First-principles data

Pt2PdZn4 (space group I4/mmm, tetragonal), silver substituting for zinc (Ag_Zn), substituted fraction x = 1/16; PBEsol; D(E) averaged from about 0.4 eV below to about 0.4 eV above EF 0.285 states/eV per atom
Pd2Au5Ag2 (space group C2/m, monoclinic); PET-OMAD-S (machine-learned potential); mean atomic volume 16 A^3/atom
Mo4Rh5Zn (space group P4/mmm, tetragonal); PBEsol; D(E) averaged from about 0.2 eV below to about 0.2 eV above EF 0.552 states/eV per atom
Pt4Ni5 (space group I4/mmm); SevenNet-0 (machine-learned potential); lowest ω_opt(Γ) (< 0 if imaginary) 80.54 1/cm
Cu3VS3Te (space group R3m, rhombohedral), bismuth substituting for tellurium (Bi_Te), substituted fraction x = 1/4; r2SCAN; substitutional energy 1.8 eV
Ba4SbSe2Br (space group I4/mmm, tetragonal), neutral vacancy on the bromine sublattice (V_Br), periodic cell with 32 atoms; r2SCAN; net magnetic moment of the simulation cell (spin only) 1.001 μ_B; maximum local spin moment 0.014 μ_B
BaAg2SiSe2Te2 (space group Fmm2, orthorhombic), bromine substituting for selenium (Br_Se), substituted fraction x = 1/8; LDA (remark: doubtful: it includes the strain energy of another functional's geometry); substitutional energy 0.0 eV
TaNbWMo (space group Cmm2, orthorhombic), neutral tantalum-on-tungsten antisite (Ta_W), periodic cell with 36 atoms; optB88-vdW (remark: doubtful); D(E) averaged from about 0.4 eV below to about 0.4 eV above EF 0.722 states/eV per atom